First-principles data

When the reaction Mo((CH3)3CN)2(CH3)Cl* → Mo((CH3)3CN)2Cl* + CH3* on Mo(110) is calculated with harmonic transition-state theory on optB88-vdW//rev-vdW-DF2 (remark: the same calculation in rev-vdW-DF2 missed its lab check on barriers; further bonds break past the saddle), the log10 of the reverse rate coefficient in s⁻¹ per surface site at 300 °C, for unit coverages of the reacting species is 8.1.

We ran DFT-PBEsol on the band of the O-H stretch of OH bonded to Si (one mode per cell) at the reacting site before the step O-H* + O-MoCl4* → (O)2MoCl3* + HCl (earlier: MoCl5 binds at O-H and loses Cl as HCl) on amorphous SiO₂ surface with 4.1 OH groups per nm² (1.5 nm² surface cell) (remark: such values missed their lab check in r2SCAN+rVV10; one small patch, and a learned potential made the glass) and found that its harmonic frequency is 3705 cm^-1.

We ran rev-vdW-DF2 on the reaction MoF6* → MoF5* + F* on Si-terminated tetragonal MoSi2(112) precovered with 7.3 H per nm² (1.24 nm² cell) (remark: this method missed its lab check on clean surfaces' barriers; the surface itself rearranges; the layer rearranges into a higher form than its reference, and a lower one may exist; the saddle is mainly another motion than the bond's breaking; the clean surface's value is doubtful) and found that its change in transition-state energy from the clean surface, with both energies relative to the gas is 0.40 eV.

We ran HSE06-D3//r²SCAN+rVV10 on the HCl/amorphous InGaZnO₄ adsorption system with a bare substrate (non-dissociative adsorption, θ = 0.86 nm⁻²) (remark: not checked against measurements; one small patch, and a learned potential made the glass; at best metastable, as a reacted form is lower in r2SCAN+rVV10) and found that its E_slab+ads − E_slab − E_ads,free is -0.52 eV.

When a freestanding 1.72-nm-thick (110)-oriented thin film of PtAl (P2₁3) (30-layer slab, Al-terminated on both sides, surface layer 0.65 Å above the next Al/Pt layer before relaxation) is calculated with PBEsol on rescaled r²SCAN geometries (remark: this method missed its lab check on elements' work functions), the work function Φ is 4.68 eV.

We ran rev-vdW-DF2 on CH₃C(C)C(C)CH₂(a) → CH₃C(C)C(C)CH(a) + H(a) on the Ru(101̄1) facet (remark: this method missed its lab check) and found that its intrinsic activation energy of the surface step, from the adsorbed reactant is 0.69 eV.

We ran DFT-PBEsol on Mg migration by the interstitial mechanism in diamond-cubic Ge (Fd-3m) (path: the lowest for long-range travel, charge +2) (remark: the same calculation in r2SCAN missed its lab check) and found that its activation volume for migration (positive when the barrier increases with pressure) is 5.1 Å^3, its dE_m/dε for in-plane biaxial strain, (001) plane (ε > 0 in tension) is -25 meV/%, its lower limit over orientations of the slope of hopping barrier versus tensile strain, uniaxial loading along [110] is -29 meV/% and its highest change in migration barrier per unit tensile strain over all orientations, uniaxial stress along [110] is 4 meV/%.

When the bimolecular gas-phase abstraction step CH₃ + Al(CH₃)₂Cl → CH₄ + Al(CH₂)(CH₃)Cl is calculated with PW6B95-D3(BJ)//ωB97X-D3(BJ), the molar reaction enthalpy Δ_rH at T = 298 K is -26.9 kJ/mol.

When the aqueous cleavage of the Si-Si bond of SiH(SiH3)2-SiH3 (a cluster model of silicon) by OH⁻ (3 further explicit waters, etchant at 1 mol/L, associative path) is calculated with r²SCAN-D4/SMD//B3LYP-D4 (remark: this method missed its lab check), the reactant-complex free energy at 25 °C, referenced to the free reactants is 33.2 kJ/mol, the Gibbs free energy change at 25 °C from the separated reactants to transition state 1 (Si-O bond-forming step) is 52.6 kJ/mol, the ΔG of the first intermediate (adduct) vs. separated reactants at 25 °C is 38.5 kJ/mol, the ΔG‡ of TS2 (Si–Si scission, 25 °C) measured from the separated reactants is 67.7 kJ/mol, the Gibbs energy of the 2nd intermediate with respect to the infinitely separated reactants at 25 °C (bond ruptured, new group attached to the centre) is 48.8 kJ/mol and the Gibbs energy ΔG of transition state 3 (hydrogen transfer step) with respect to infinitely separated reactants at 25 °C is 43.3 kJ/mol.

When Sb on Ga's site in zinc-blende GaAs (F-43m) (with the pure elements as reservoirs) is calculated with hybrid DFT (HSE06) (remark: not checked against measurements), the midgap formation energy is 2.46 eV, the equilibrium charge state for a mid-gap Fermi level is 2 e, the defect formation energy at the valence band maximum (q = +2) is 1.10 eV, the defect formation energy at the valence band maximum (q = +1) is 1.88 eV and the defect formation energy at the valence band maximum (q = 0) is 3.00 eV.

We ran DFT (LDA) on wurtzite GaN with 16.7% Y on the cation sublattice ((0001)-oriented film at -2% biaxial strain, single Ga₄₀Y₈N₄₈ special quasirandom structure) (remark: the same calculation in r2SCAN+rVV10 missed its lab check) and found that its electronic dielectric constant in the basal plane is 6.03 and its ε_zz^∞ (z ∥ c) is 6.25.

We ran r²SCAN with semicore states on an O atom (bonded to 3 Ga at 1.80 to 1.88 Å) in amorphous Ga2O3 (defect-free, quenched sample 1) (remark: such values missed their lab check; a learned potential made the glass) and found that its ¹⁷O quadrupole coupling constant (C_Q) is 5.40 MHz.

We ran optB88-vdW//r²SCAN+rVV10 on the reaction N-H* + MoO2Cl2 → N-MoO2Cl* + HCl at a full inhibitor layer of acetic acid (bound by AcOH + NH2* → C2H3O2* + NH3; 4.3 per nm²) on amorphous Si₃N₄ with 4.3 NH₂ and 4.3 NH per 100 Å² of surface (surface cell area 1.16 nm²) (remark: not checked against measurements; its edge-sharing tetrahedra may be unusually reactive; one patch of a glass that a learned potential made; the slab has a lower form) and found that its TS energy relative to separated reactants is 0.46 eV, its activation barrier relative to the adsorbed state is 1.50 eV, its reaction energy from the separated reactants to the adsorbed products is -0.29 eV and its reaction energy to the fully separated products, referenced to the separated reactants is 0.05 eV.

We ran rev-vdW-DF2 on SiHF₂ adsorbed on the silicon-terminated (021) face of the C49 polymorph of TiSi₂ (a axis shortest, b axis longest) and found that its shortest silicon-silicon bond from adsorbate to surface is 2.29 Å, its shortest Si–Ti bond length between adsorbate and surface is 2.84 Å, its shortest H–Ti bond length between adsorbate and surface is 1.94 Å, its length of the F–Si bond in the adsorbed state is 1.60 Å and its length of the Si–H bond in the adsorbed state is 1.56 Å.

When the HF-aided breaking of the Si-Si bond by H2O under aqueous conditions in silicon modeled as the cluster SiH₂(SiH₃)-SiH₃ (microsolvated by 3 additional H2O, c(etchant) = 1 mol/L, direct path without an adduct) is calculated with LC-ωPBE-D3(BJ)/SMD//B3LYP-D4 (remark: this method missed its lab check), the reactant-complex free energy at 25 °C, referenced to the free reactants is 29.1 kJ/mol, the ΔG_TS vs. isolated reactants (Si–O formation + Si–Si scission + 4 H transfers, T = 25 °C) is 150.5 kJ/mol and the ΔG_PC relative to isolated reactants (T = 25 °C) is -26.9 kJ/mol.

We ran PBE0-D3(BJ) on gaseous ZrCl3(OAc) and found that its dipole moment of the molecule, μ is 4.51 D, its HOMO energy, E_HOMO is -9.08 eV, its calculated HOMO-LUMO separation is 6.66 eV, its zero-point vibrational energy is 144.4 kJ/mol, its standard molar entropy S°_m(298 K) is 459 J/(mol K) and its harmonic ν̃ of the most intense IR band is 1523 cm^-1.

When single Y atom on freestanding 1H-MoTe₂ monolayer with an Te divacancy formed by removing the top and bottom Te atoms of one column (at the saddle point for penetration through the sheet) is calculated with r²SCAN+rVV10, the ΔE_def(sheet) is 2.44 eV.

We ran r²SCAN+rVV10//rev-vdW-DF2 on the Ta(HBr)(NH)Br adsorbate on an ε-TaN(101̄1) slab with N termination (remark: the same calculation in rev-vdW-DF2 missed its lab check) and found that its E_f (vs. Ta(s), HBr(g), NH₃(g), H₂(g)) is -4.08 eV.

We ran optB88-vdW//rev-vdW-DF2 on the (301) surface plane of diplatinum silicide (I4/mmm) (outer planes as cut: Pt/Pt/Si/Pt at depths of 0.0/0.6/1.0/1.3 Å, axes: 4.0 × 4.0 × 6.0 Å) (remark: not checked against measurements) and found that its specific surface energy (at mid-range chemical potentials) is 2.0 J m⁻².

We ran PBE0-D3(BJ)//ωB97X-D3(BJ) on the gas-phase dissociation Au(CNMe) → Au + CNMe (CNMe: methyl isocyanide) (remark: not checked against measurements) and found that its bond dissociation energy (BDE) at 0 K is 1.05 eV.

We ran LAK on r²SCAN geometries on 1.56 at.% Te-substituted Ge (Fd-3m, impurity density 6.8×10²⁰ cm⁻³) (neutral dopants in a periodic supercell, undoped r2SCAN lattice parameters, without SOC, CBM taken at L) (remark: not checked against measurements) and found that its total moment μ_tot per dopant is 0.13 μB, its local spin moment m_Te is 0.00 μB and its magnetic moment on the atoms neighboring Te is 0.06 μB.

We ran r²SCAN+rVV10 on the band of the O-H stretch of OH bonded to Si (3 modes per cell) at the reacting site before the step O-H* + HfCl4 → O-HfCl3* + HCl on Si(100)-(2×1), with one OH and one H on each dimer, and every OH on the same side of the row (1.2 nm² cell) and found that its intensity-weighted average harmonic wavenumber is 3783 cm^-1, its anharmonic frequency (Morse estimate) is 3594 cm^-1 and its harmonic frequency with H replaced by D is 2754 cm^-1.

We ran LDA on r²SCAN+rVV10 geometries on a shorted capacitor of polar (Pca21) Hf0.5Zr0.5O2 (111) between Ru(0001) electrodes (6 cation planes thick, ordered alloy, hcp Ru strained to fit the film, abrupt single-domain model, polarization counted from cubic fluorite, with 1/2 O added for each outermost cation at its top interface, polarized away from the top interface) (remark: not checked against measurements) and found that its out-of-plane E-field in the film (negative if depolarizing) is -1.5 MV/cm.

When SiH₂Cl₂(a) → SiHCl₂(a) + H(a) on the Ir(111) facet is calculated with harmonic transition-state theory on optB88-vdW//rev-vdW-DF2 (remark: the same calculation in rev-vdW-DF2 missed its lab check on barriers; it probably has a faster way to split; no saddle, as the path falls straight to the products; a reactant or product has no intact minimum), the log10 of the reverse rate coefficient in s⁻¹ per surface site at 300 °C, for unit coverages of the reacting species is 2.9.